When the bimolecular gas-phase addition step H<sub>2</sub>S + WO<sub>2</sub>Cl<sub>2</sub> → WO(OH)(SH)Cl<sub>2</sub> is calculated with r2SCAN-D4//ωB97X-D3(BJ) (remark: not checked against measurements), the enthalpy of reaction at 298 K is -18.7 kJ/mol.